Simulation summary

1. BHCl2(ads) → BCl2(ads) + H(ads) on the Rh(211) surface: r²SCAN+rVV10//rev-vdW-DF2 (remark: the same calculation in rev-vdW-DF2 missed its lab check; the slab's lower magnetic state isn't used) energy barrier for the surface reaction from the adsorbed initial state 0.13 eV, apparent activation energy relative to the gas-phase reactant -2.30 eV
2. loss of one H atom from adsorbed CH3C(CH)CH to the surface, forming CH3C(C)CH* and H*, on Si-terminated Mo3Si(110): optB88-vdW//rev-vdW-DF2 (remark: the same calculation in rev-vdW-DF2 missed its lab check) energy barrier for the surface reaction from the adsorbed initial state 0.79 eV